When a rearranged form of bare β-Si3N4(0001), after replacing 0.7 N per nm² by 3 Cl each (1.50 nm² cell) is calculated with r2SCAN+rVV10 (remark: a rebuilt layer, which a real surface needn't reach; from a provisional projection), the mean ICOHP in the starting surface of the silicon–nitrogen back bonds that remain intact, surface Si subsequently bonded to 1 added Cl is -7.76 eV and the mean ICOHP of remaining silicon–nitrogen back bonds after the modification at surface Si attached to 1 added Cl is -7.81 eV.